{"formula": "Pt7Er(211) surface", "sg": "Fm-3m", "xc": "DFT-r2SCAN", "surface energy σ [J m⁻²]": 1.80}
{"formula": "Zr4HfO(331) surface", "sg": "C2/c", "xc": "r²SCAN+rVV10", "vacuum work function [eV]": 3.19}
{"formula": "Mo2Ba3O9", "sg": "R-3c", "case": "element: Cu", "xc": "DFT-HSE06", "mean copper binding energy at interstitial sites [eV]": -1.44, "volume expansion upon Cu insertion [%]": 26.1, "calculated band gap after filling with copper [eV]": 1.82}
{"formula": "Ti2SnO5", "sg": "P21/m", "xc": "DFT-r2SCAN", "atomic volume [Å3/atom]": 14.0}
{"formula": "A15 OsNb3", "sg": "Pm-3n", "xc": "DFT-PBEsol", "net spin moment [μB/atom]": 0.00}
{"formula": "Sn4Ti7(02-21) surface", "sg": "R-3m", "xc": "RPBE", "RPBE-calculated hydrogen adsorption energy ΔE_H* [eV]": -1.13, "*OH adsorption energy ΔE from RPBE [eV]": -1.99, "RPBE-calculated ΔE_ads(H) − ΔE_ads(OH) [eV]": 0.86}
{"formula": "SnS2 (stannic sulfide)", "sg": "Fd-3m", "case": "(111) facet", "xc": "DFT-r2SCAN", "surface energy σ [J m⁻²]": 0.38}
{"formula": "Y4N3", "sg": "R-3m", "xc": "r²SCAN+rVV10", "net spin moment [μB/atom]": 0.00}